{"compound": "titanium tin carbide MAX phase", "system": "single-crystalline, (10-10) top surface, I ∥ [-12-10], specularity parameter p = 0 at all surfaces", "method": "r2SCAN + a Boltzmann size-effect model", "remark": "not checked against measurements; its bulk resistivity comes from a calculation that missed its lab check", "square-wire resistivity at 295 K (5 nm wide) [μΩ cm]": 26.3, "square-wire resistivity at 295 K (10 nm wide) [μΩ cm]": 18.5, "square-wire resistivity at 295 K (20 nm wide) [μΩ cm]": 14.6}
{"compound": "Hf2Si (dihafnium silicide)", "space_group": "I4/mcm", "system": "single-crystalline, (111) top surface, I ∥ [10-1], specularity parameter p = 0 at all surfaces", "method": "r2SCAN + a Boltzmann size-effect model", "remark": "not checked against measurements; its bulk resistivity comes from a calculation that missed its lab check", "square-wire resistivity at 295 K (5 nm wide) [μΩ cm]": 81.1, "square-wire resistivity at 295 K (10 nm wide) [μΩ cm]": 54.1, "square-wire resistivity at 295 K (20 nm wide) [μΩ cm]": 39.9}